Relaxed structures from a DFT study of interstitial H near the interface of Si3N4 on GaN(1-100)

They can include metastable forms and reference structures, such as a clean host or a free molecule. Learned potentials proposed many of the starting structures, and made any amorphous part.

A periodic cell (Ga160H37N300Si100, charge -1), relaxed in HSE06:
597
Lattice="12.7344 10.3688 0 -12.7344 10.3688 0 -0.7444 -0.0573 24.4299" pbc="T T T"
Ga -4.948 12.959 0.448
Ga -1.797 2.437 0.522
N 4.563 4.473 0.519
Ga -8.06 12.787 0.473
Ga -1.794 12.805 0.529
Ga 4.683 12.786 0.453
Ga 7.785 12.96 0.453
N 4.558 14.833 0.524
N -11.307 9.606 0.62
N 1.423 9.613 0.613
Ga 1.477 2.525 0.685
N -1.907 4.457 0.748
N -5.043 4.605 0.697
N 1.287 4.582 0.689
N -1.89 9.689 0.689
N 10.84 9.687 0.686
Ga 1.466 12.894 0.661
N -1.907 14.823 0.748
N 1.293 14.938 0.696
N -5.043 14.976 0.696
Ga -1.901 7.723 0.932
Ga 1.273 7.69 0.906
Ga -8.184 7.751 0.932
Ga 4.555 7.751 0.926
N -8.002 9.691 0.856
N 4.736 9.692 0.851
Ga -1.899 18.091 0.93
Ga 1.281 18.056 0.917
Ga -5.023 7.709 0.964
Ga 7.713 7.708 0.964
N -4.964 9.646 0.976
N 7.768 9.648 0.978
N -0.205 1.916 1.538
Ga -0.195 10.334 1.521
Ga 12.538 10.332 1.52
N -3.393 12.315 1.54
N 9.334 12.315 1.538
Ga 2.952 5.148 1.558
Ga 3.03 10.335 1.637
N -9.637 12.315 1.631
N -0.191 12.287 1.555
N 3.095 12.295 1.598
N -6.466 12.353 1.562
N 6.252 12.356 1.577
Ga 2.953 15.497 1.577
Ga -3.455 5.134 1.74
Ga -0.288 5.141 1.699
Ga 6.099 5.122 1.689
N 2.912 7.105 1.736
Ga -9.702 10.361 1.658
Ga -3.381 10.377 1.736
Ga 9.354 10.376 1.735
Ga -3.458 15.502 1.739
Ga -0.292 15.506 1.692
Ga 6.103 15.49 1.684
N -6.634 7.054 1.832
N -0.321 7.103 1.847
N 6.102 7.062 1.836
Ga -6.511 10.417 1.796
Ga 6.221 10.419 1.793
N 2.914 17.444 1.751
N -0.32 17.46 1.842
N -3.454 7.073 1.877
N -3.451 17.442 1.876
Ga -0.233 2.525 3.424
N 2.971 4.56 3.393
N -0.208 9.719 3.421
Ga -6.536 12.924 3.443
Ga -3.39 12.922 3.446
Ga -0.211 12.905 3.437
Ga 3.022 12.921 3.447
Ga 9.333 12.922 3.445
N 2.97 14.874 3.44
N -0.225 20.059 3.411
N -3.429 4.494 3.546
N -0.243 4.486 3.514
N -9.757 9.675 3.473
N 2.977 9.699 3.471
Ga 6.179 12.935 3.456
N -6.607 14.871 3.511
N -3.429 14.863 3.546
N -0.244 14.856 3.512
N 6.128 14.873 3.508
Ga 3.019 2.587 3.562
Ga -6.6 7.733 3.618
Ga -3.423 7.747 3.649
Ga 2.937 7.729 3.564
Ga 6.127 7.747 3.621
Ga 9.311 7.747 3.648
Ga -0.256 7.757 3.621
N -6.55 9.682 3.577
N -3.376 9.71 3.551
N 6.167 9.713 3.585
N 9.353 9.71 3.551
Ga -0.261 18.113 3.616
Ga 2.939 18.091 3.569
N 1.327 1.863 4.318
N -1.817 1.922 4.389
Ga 1.382 5.136 4.412
Ga 4.524 5.149 4.439
Ga -11.37 10.318 4.372
Ga -8.168 10.319 4.433
Ga -1.773 10.345 4.423
Ga 1.377 10.341 4.382
Ga 4.552 10.342 4.442
Ga 10.963 10.343 4.421
N -8.069 12.23 4.361
N -4.954 12.297 4.409
N -1.793 12.293 4.392
N 1.4 12.296 4.369
N 4.59 12.295 4.411
N 7.755 12.299 4.41
Ga 1.371 15.5 4.405
Ga 4.535 15.513 4.431
Ga -5.016 5.146 4.464
Ga -1.82 5.137 4.464
N -8.209 7.093 4.494
N -5.019 7.095 4.532
N -1.832 7.097 4.534
N 1.351 7.106 4.479
N 4.524 7.114 4.493
N 7.712 7.103 4.529
Ga -4.972 10.35 4.47
Ga 7.763 10.351 4.47
Ga -5.023 15.517 4.464
Ga -1.826 15.505 4.462
N -1.835 17.459 4.535
N 1.351 17.454 4.48
H 2.982 3.231 5.315
Ga 1.503 2.596 6.17
N -11.356 9.679 6.226
N 1.374 9.701 6.23
Ga 1.385 12.92 6.236
Ga -8.269 12.972 6.197
Ga -1.772 2.553 6.257
N -5.014 4.508 6.293
N -1.833 4.506 6.299
N 1.339 4.568 6.283
N 4.596 4.578 6.301
Ga -8.194 7.741 6.319
Ga -1.835 7.743 6.345
Ga 1.36 7.734 6.305
Ga 4.545 7.745 6.321
Ga -5.019 7.751 6.343
Ga 7.729 7.753 6.342
N -8.191 9.686 6.268
N -4.99 9.705 6.287
N -1.789 9.702 6.263
N 4.547 9.708 6.271
N 7.76 9.708 6.285
N 10.961 9.699 6.263
Ga -5.01 12.934 6.269
Ga -1.806 12.917 6.259
Ga 4.575 12.931 6.263
Ga 7.757 12.93 6.27
N -4.999 14.886 6.295
N -1.818 14.867 6.296
N 1.382 14.872 6.255
N 4.552 14.881 6.273
Ga -1.82 18.11 6.344
Ga 1.364 18.1 6.303
N -0.16 1.935 7.166
Ga -3.426 5.139 7.224
Ga -0.233 5.149 7.208
Ga 2.966 5.154 7.196
Ga 6.158 5.175 7.235
N -6.609 7.104 7.247
N -3.433 7.095 7.248
N -0.237 7.11 7.228
N 2.951 7.117 7.227
Ga -9.783 10.321 7.192
Ga -3.39 10.34 7.172
Ga -0.197 10.328 7.188
Ga 2.951 10.34 7.177
Ga 6.152 10.35 7.166
Ga 9.365 10.34 7.171
Ga -12.909 10.355 7.177
Ga -6.604 10.377 7.156
N -6.612 12.326 7.189
N -3.397 12.293 7.193
N -0.2 12.283 7.188
N 2.974 12.298 7.187
N 6.16 12.306 7.21
N 9.356 12.293 7.192
Ga -3.416 15.508 7.224
Ga -0.213 15.497 7.195
Ga 2.965 15.514 7.204
Ga 6.137 15.521 7.223
N -3.42 17.464 7.247
N -0.223 17.45 7.221
N 2.95 17.463 7.226
N 6.14 7.133 7.253
N -9.757 12.237 7.274
Ga -0.176 2.534 9.025
Ga -3.381 2.552 9.046
N -0.216 4.489 9.043
Ga -0.245 7.728 9.049
Ga 2.953 7.753 9.046
N -9.774 9.684 9.029
N -6.587 9.726 8.971
N -3.392 9.681 8.984
N -0.183 9.686 9.03
N 2.96 9.712 9.014
N 6.154 9.729 8.981
N 9.349 9.681 8.983
Ga -3.395 12.921 9.046
Ga -0.194 12.898 9.048
Ga 2.982 12.947 9.034
Ga -6.585 12.96 9.044
N -0.209 14.849 9.034
Ga -0.238 18.095 9.04
N -0.177 20.051 9.019
N -3.442 4.501 9.067
N 2.984 4.527 9.055
Ga -9.782 7.74 9.051
Ga -3.451 7.725 9.077
Ga -6.605 7.771 9.072
Ga 6.136 7.773 9.08
Ga -9.751 12.937 9.055
Ga 6.166 12.956 9.065
N -6.582 14.907 9.072
N -3.437 14.87 9.067
N 2.984 14.895 9.055
N 6.145 14.898 9.063
Ga -3.445 18.094 9.077
N -1.847 7.049 9.945
N 1.351 7.093 9.95
Ga -1.803 10.29 9.908
Ga 10.943 10.292 9.903
Ga -8.17 10.4 9.872
Ga -4.985 10.353 9.867
Ga 4.567 10.4 9.872
Ga 7.762 10.351 9.871
Ga -1.821 15.462 9.949
N -1.839 17.416 9.941
N -1.778 1.878 9.965
N 1.412 1.905 10.012
Ga -1.824 5.093 9.953
Ga 1.379 5.128 9.959
Ga -5.026 5.154 10.042
Ga 4.575 5.171 10.011
N -8.197 7.119 9.988
N -5.043 7.106 10.039
N 4.536 7.128 9.985
N 7.699 7.108 10.042
Ga -11.335 10.32 9.992
Ga 1.397 10.321 9.993
N -1.789 12.245 9.97
N -4.979 12.316 9.991
N 1.418 12.276 9.995
N 7.767 12.314 9.996
N -8.172 12.358 10.03
N 4.555 12.359 10.01
Ga -5.023 15.523 10.046
Ga 1.377 15.495 9.963
Ga 4.578 15.538 10.015
N 1.348 17.453 9.952
N -4.977 9.686 11.637
N 7.761 9.685 11.639
N -8.118 9.776 11.647
N 4.615 9.778 11.645
N -1.788 9.587 11.691
N 10.95 9.588 11.687
Ga -1.755 2.457 11.821
Ga 1.456 2.524 11.842
N -1.835 4.4 11.759
N 1.405 4.47 11.79
Ga -1.902 7.644 11.765
Ga 1.297 7.732 11.753
Ga -8.248 7.822 11.783
Ga 4.487 7.821 11.783
Ga -1.762 12.827 11.825
Ga 1.459 12.891 11.837
N -1.831 14.769 11.755
N 1.406 14.835 11.788
Ga -1.898 18.013 11.762
Ga 1.297 18.102 11.753
N -5.077 4.547 11.908
N 4.611 4.619 11.886
Ga -5.083 7.763 11.893
Ga 7.655 7.762 11.896
N -11.301 9.689 11.86
N 1.434 9.691 11.857
Ga -8.163 13.039 11.879
Ga -4.94 12.964 11.851
Ga 4.567 13.037 11.873
Ga 7.801 12.963 11.856
N -5.074 14.917 11.911
N 4.61 14.983 11.884
Ga -6.509 10.416 12.544
Ga 6.228 10.413 12.543
N -0.302 6.963 12.638
Ga -3.378 10.147 12.617
Ga 9.363 10.146 12.618
N 6.176 12.334 12.646
N -0.3 17.33 12.638
Ga -0.235 4.961 12.71
N 2.856 7.101 12.707
Ga -12.962 10.246 12.748
Ga -0.23 10.246 12.746
N -6.556 12.336 12.657
Ga -0.235 15.33 12.71
N 2.856 17.468 12.707
N -0.098 1.852 12.761
Ga -3.403 4.958 12.789
Ga 2.945 5.164 12.763
N -3.466 6.942 12.768
Ga -9.597 10.333 12.766
Ga 3.138 10.331 12.766
N -3.353 12.106 12.788
N 9.385 12.106 12.789
N -0.096 12.221 12.754
Ga -3.401 15.327 12.789
Ga 2.945 15.533 12.763
N -3.461 17.311 12.768
N -6.733 7.369 12.937
N 6.003 7.372 12.937
Ga -6.614 5.299 13.041
Ga 6.12 5.299 13.041
N -9.7 12.296 12.988
N 3.034 12.296 12.983
H -6.556 12.511 13.661
H 6.169 12.511 13.65
N -8.889 9.163 14.14
N 3.846 9.164 14.14
H -0.764 9.874 14.139
H -0.767 20.24 14.139
Si -10.061 7.979 14.229
Si 2.674 7.98 14.229
N -3.768 9.199 14.204
N 8.967 9.198 14.204
Si -0.297 7.422 14.303
Si -0.296 17.791 14.303
N -3.435 3.882 14.373
N -0.31 4.048 14.355
N 3.17 4.349 14.417
Si -3.457 7.542 14.443
Si -7.277 8.551 14.351
Si 5.458 8.552 14.351
N -6.36 9.966 14.37
N 6.375 9.968 14.37
N -3.431 14.251 14.373
N -0.309 14.416 14.354
N 3.171 14.717 14.416
Si -3.455 17.911 14.443
Si -3.151 2.193 14.507
Si -0.106 2.387 14.462
Si -3.152 12.562 14.507
Si -0.105 12.755 14.459
N 1.061 8.448 14.617
N 1.061 18.817 14.618
Si -9.825 13.035 14.652
Si 2.91 13.034 14.651
N -1.854 7.508 14.964
N -6.717 15.369 14.993
N 6.017 15.368 14.993
N -1.853 17.877 14.966
N -1.568 1.78 15.125
N -1.567 12.147 15.12
Si -4.854 10.04 15.183
Si 7.881 10.04 15.183
N 1.399 2.152 15.401
N 0.285 6.292 15.43
N 1.4 12.519 15.398
N 0.287 16.66 15.43
H -1.563 0.859 15.545
Si 4.474 4.426 15.528
N -4.315 6.32 15.49
H -1.561 11.226 15.539
Si 4.474 14.795 15.528
N -4.314 16.689 15.49
N -4.148 11.598 15.625
N 8.586 11.598 15.625
N 2.878 7.151 15.693
N 2.878 17.52 15.694
N -7.158 7.578 15.754
N 5.577 7.579 15.754
N -8.469 13.029 15.813
N 4.266 13.028 15.812
Si -3.557 4.683 15.856
Si -0.365 4.828 15.853
H -1.798 7.273 15.946
Si -3.556 15.052 15.855
Si -0.364 15.196 15.853
H -1.796 17.643 15.948
Si -5.977 6.306 16.032
Si 6.758 6.307 16.031
Si 1.276 7.45 16.097
Si 1.276 17.82 16.098
N -1.962 4.857 16.516
N -5.037 9.044 16.544
N 7.698 9.044 16.543
H -5.41 13.892 16.468
H 7.324 13.89 16.467
N -1.96 15.225 16.516
Si -8.537 7.12 16.695
Si 4.197 7.12 16.694
H -6.009 8.784 16.672
H 6.725 8.786 16.672
N -4.481 3.558 16.882
N -10.515 10.482 16.907
N 2.22 10.483 16.906
N -4.48 13.927 16.882
N 4.264 5.378 16.988
N 4.264 15.746 16.988
Si 1.612 1.76 17.143
H 1.571 4.869 17.123
Si 1.612 12.129 17.141
H 1.573 15.239 17.123
N 0.633 4.504 17.24
N 0.635 14.871 17.238
Si -4.084 12.25 17.292
Si 8.651 12.25 17.292
Si -8.322 12.617 17.477
Si 4.413 12.617 17.476
N 0.792 8.027 17.572
H -2.831 9.781 17.598
H 9.904 9.781 17.596
N 0.792 18.395 17.574
N -6.128 6.261 17.894
N 6.608 6.261 17.893
Si -11.701 9.725 17.866
Si 1.033 9.725 17.864
N -0.695 9.949 17.946
N -0.695 20.317 17.948
Si -4.21 9.469 17.951
Si 8.525 9.469 17.95
N -7.96 10.977 18.032
N 4.774 10.977 18.032
Si -1.873 5.34 18.126
N -8.893 8.105 18.08
N 3.84 8.105 18.079
Si -9.31 9.849 18.105
Si 3.424 9.849 18.104
N -9.897 12.894 18.146
N 2.838 12.896 18.143
Si -1.872 15.71 18.126
N -7.118 13.664 18.236
N 5.617 13.664 18.236
N 0.233 1.999 18.276
N -2.639 2.112 18.28
Si 5.371 5.095 18.251
N -1.83 7.034 18.313
N -5.003 11.039 18.298
N 7.732 11.039 18.297
N 0.233 12.368 18.273
N -2.639 12.482 18.279
Si 5.37 15.464 18.252
N -1.828 17.403 18.314
Si -0.656 8.215 18.472
Si -0.654 18.584 18.475
Si -1.238 1.048 18.712
Si 0.365 3.7 18.729
Si -1.238 11.417 18.711
Si 0.365 14.068 18.728
H 2.338 6.192 18.856
H 2.339 16.561 18.859
N -3.402 5.132 18.974
N -4.279 8.075 18.96
N 8.456 8.075 18.96
Si -6.531 10.651 19.024
Si 6.204 10.65 19.022
N -3.401 15.5 18.974
N -1.165 4.217 19.242
N -10.647 9.851 19.245
N 2.087 9.85 19.243
N -1.164 14.586 19.241
Si -5.883 7.512 19.273
Si 6.852 7.511 19.271
Si -2.777 3.517 19.41
Si -3.203 6.839 19.391
Si 3.419 7.003 19.41
N -6.697 9.011 19.399
N 6.038 9.011 19.395
Si -2.776 13.886 19.41
Si -3.202 17.208 19.391
Si 3.421 17.374 19.413
N 4.767 5.861 19.707
N 4.768 16.229 19.709
Si 2.751 2.892 19.866
N 1.563 4.177 19.916
H -5.229 4.353 19.891
Si -6.943 13.143 19.904
Si 5.792 13.143 19.903
Si 2.753 13.263 19.863
N 1.563 14.546 19.916
H -5.226 14.719 19.887
N -0.148 8.371 20.079
H -7.382 8.941 20.145
H 5.348 8.939 20.137
N -0.146 18.741 20.081
N -1.689 10.828 20.362
N 11.045 10.827 20.363
Si -11.252 8.932 20.527
Si 1.481 8.929 20.523
N -6.723 11.548 20.506
N 6.014 11.548 20.505
N -8.424 13.644 20.497
N 4.311 13.642 20.497
N -5.777 14.21 20.581
N 6.954 14.212 20.584
N -9.917 7.832 20.813
N 2.816 7.831 20.81
N -3.29 2.829 20.93
N -3.288 13.198 20.93
H -0.668 3.35 20.96
N -2.771 6.885 21.011
N -5.859 7.234 21.001
N 6.877 7.233 20.999
N -10.62 12.191 21.015
N 2.111 12.19 21.006
H -0.672 13.726 20.957
N -2.768 17.253 21.01
Si 4.775 4.804 21.109
Si 4.777 15.171 21.111
H -2.075 6.167 21.228
Si -0.866 9.507 21.168
H -2.067 16.54 21.224
Si -0.864 19.877 21.17
H -5.768 6.274 21.292
H 6.947 6.272 21.292
H 2.775 11.536 21.393
H -9.946 11.552 21.412
Si 1.744 4.982 21.469
Si 1.745 15.353 21.468
Si -2.121 1.706 21.556
N -0.643 2.531 21.555
Si -2.119 12.077 21.556
N -0.643 12.905 21.55
N -12.045 9.779 21.816
N 0.689 9.779 21.81
N 3.347 5.218 21.877
Si -4.716 13.603 21.875
Si 8.018 13.603 21.877
N 3.348 15.583 21.877
Si 0.949 2.322 22.161
Si 0.949 12.694 22.151
Si -6.854 11.382 22.3
Si 5.883 11.381 22.297
N 1.159 6.389 22.363
Si -2.963 7.826 22.388
Si -5.802 8.27 22.444
Si 6.933 8.267 22.442
N 1.16 16.759 22.362
Si -2.963 18.193 22.387
H -1.179 3.914 22.468
Si 2.62 7.445 22.501
N -1.766 9.056 22.526
H -1.171 14.279 22.474
Si 2.619 17.819 22.504
N -1.767 19.424 22.526
N -4.225 9.033 22.646
N 8.508 9.031 22.643
N 1.202 3.922 22.659
N -6.995 9.592 22.67
N 5.739 9.591 22.668
N 1.205 14.291 22.66
N -7.154 15.225 22.674
N 5.576 15.221 22.682
N -4.291 4.602 22.856
N -1.291 4.857 22.854
N -5.62 12.475 22.901
N 7.111 12.476 22.904
N -4.289 14.97 22.855
N -1.285 15.222 22.863
N -10.049 9.18 23.106
N 2.684 9.181 23.103
N -2.6 11.687 23.192
N 10.124 11.685 23.188
N -8.31 11.625 23.303
N 4.426 11.623 23.298
Si 0.321 5.197 23.43
Si 4.076 5.295 23.43
Si -2.905 10.018 23.385
Si 9.827 10.017 23.384
Si -11.519 10.08 23.393
Si 1.213 10.08 23.384
Si 0.326 15.569 23.433
Si 4.07 15.662 23.432
Si -5.743 5.333 23.523
Si -8.554 9.924 23.536
Si 4.181 9.921 23.529
Si -5.742 15.701 23.522
N 1.023 1.39 23.571
Si -2.788 5.158 23.582
N -5.844 7.029 23.644
N 6.891 7.03 23.644
N 1.02 11.758 23.559
Si -2.787 15.525 23.581
N -2.854 6.82 23.733
N -8.994 6.924 23.68
N 3.751 6.929 23.672
N -2.853 17.187 23.732
H -0.008 6.819 24.079
H 0.006 17.169 24.092
H -5.767 9.847 24.422
H 6.965 9.846 24.424
